DFT results

LAK on r2SCAN geometries gives an H atom (neighbours Ga at 1.56 Å (which has 3 O), Ga at 1.91 Å (4 O); nearest O at 2.39 and 2.49 Å; H at 2.23 Å) at an O vacancy holding two H (charge 0; as two H on metals; the missing O was bonded to 4 Ga; nearest metals Ga at 1.6 Å, Ga at 2.1 Å, Ga at 2.3 Å, Ga at 2.3 Å and Ga at 3.2 Å) in a-InGaO (In:Ga = 1:2) (remark: such values missed their lab check, which had only other elements; a learned potential made the glass) a quadrupolar coupling C_Q(²H) of 0.101 MHz and a quadrupole asymmetry parameter η of 0.14.

HSE06-D3(BJ)//r2SCAN+rVV10 with a ωB97M-V cluster correction predicts that the etch step (*O)SiF3 + MeOH(g) → *OH + SiF3(OCH3)(g) (MeOH breaking the last Si-O back bond; once the site has reacted with 1 HF) on α-quartz SiO<sub>2</sub>(0001) with a geminal silanol density of 9.7 nm⁻² (periodic slab with a lateral area of 1.44 nm²) (remark: r2SCAN+rVV10 missed its lab check on barriers) has a ΔE‡ relative to the adsorbed reactants of 1.34 eV, a relative TS energy (separated reactants = 0) of 0.68 eV, a backward barrier from the surface-bound products of 0.69 eV and an overall activation energy (maximum energy rise from any state to any later state, desorption included) of 1.34 eV.

HSE06 hybrid DFT gives the near-interfacial Al-on-In defect (H added) in Al<sub>2</sub>O<sub>3</sub> (amorphous) on In<sub>2</sub>O<sub>3</sub>(001) (bixbyite) (in bixbyite In<sub>2</sub>O<sub>3</sub>, 6.6 Å from interface 1) (remark: one site in one model; its depth differs with its charge; this method missed its lab check) an isotropic O-17 hyperfine coupling constant of the atom with the largest spin density, charge state +2 of -61.0 MHz.

LAK on r2SCAN geometries predicts that an O atom (bonded to 3 In; 3.24 Å from the defect) at an O vacancy (charge +2; the missing O was bonded to 4 In; nearest metals In at 2.2 Å, In at 2.5 Å, In at 2.9 Å, In at 3.0 Å and In at 3.6 Å) in glassy In<sub>2</sub>O<sub>3</sub> (remark: such values missed their lab check; a learned potential made the glass) has a ¹⁷O quadrupole coupling constant (C_Q) of 5.47 MHz.

HSE06 hybrid DFT gives a Se-vacancy complex (Se<sub>Ge</sub>–V<sub>Ge</sub>) in germanium (in the energetically most favorable arrangement on its migration route) (remark: the same calculation in r2SCAN missed its lab check) a lowest principal elastic dipole moment at charge -2 and E<sub>F</sub> = E<sub>v</sub> (positive sign: defect expands the lattice) of -6.1 eV, an intermediate principal value of the elastic dipole tensor (positive = expansive) for charge state -2, Fermi level at the VBM of -6.1 eV and an elastic dipole tensor, max. principal value (q = -2, E<sub>F</sub> at VBM, > 0 for expansion) of -3.4 eV.

RPBE gives Rh(111) under 1.5% of biaxial compression a WF of 4.99 eV.

HSE06 hybrid DFT gives interstitial Mg in tetragonal PbTiO3 (space group P4mm) (remark: a lower state may be missing; the host's gap is unsure; this method missed its lab check) a (2+/+) double donor level above the valence band of 2.66 eV and a (2+/+) double donor level below the conduction band of 0.49 eV.

RPBE//rev-vdW-DF2 predicts that the reaction MoO2* → MoO* + O* on Mo(321) precovered with 16.2 Si per nm² (1.11 nm² cell) (remark: this method puts whole depositions too far uphill; the surface itself rearranges) has a ΔE of reaction with adsorbates at infinite separation of -0.27 eV.